Calculated properties

BaSr3Sn4O12 [Pm, No. 6]
functional: HSE06
calculated band gap: 3.3 eV

Sr4P2BrCl [P2/m]
functional: HSE06
calculated band gap: 2.2 eV

InCrO3 [R-3, No. 148]
functional: HSE06
calculated band gap: 3.5 eV

Cs(C2HO4)(C2H2O4)·2H2O [P-1, No. 2]
functional: HSE06
calculated band gap: 4.9 eV